Simulation summary

rev-vdW-DF2 run on 3-layer stack of BN in Ab Bc Cb stacking, sites lettered from the bottom, anions in capitals (remark: not checked against measurements) finished: Δz between the facing atomic planes of layers 1 and 2 (bottom layer = 1) = 3.274 Å, Δz between the facing atomic planes of layers 2 and 3 (bottom layer = 1) = 3.289 Å